Computed values

Q: What does optB88-vdW//rev-vdW-DF2 give for the reaction SiH2Cl2* → SiHCl2* + H* on Co/Si-terminated CoSi(100) precovered with 1.9 (EtCp) per nm² (1.56 nm² cell) (remark: the same calculation in rev-vdW-DF2 missed its lab check on clean surfaces' barriers; it may split as it lands)?
A: The forward activation barrier from the adsorbed reactant is 0.26 eV.

Q: What does RPBE//rev-vdW-DF2 give for the reaction RhH(PF3)4* → RhH(PF3)3* + PF3* on Rh(111) precovered with 5.7 CO per nm² (1.57 nm² cell) (remark: the reactant is unbound in this method, so this means little)?
A: The forward activation barrier from the adsorbed reactant is 0.06 eV.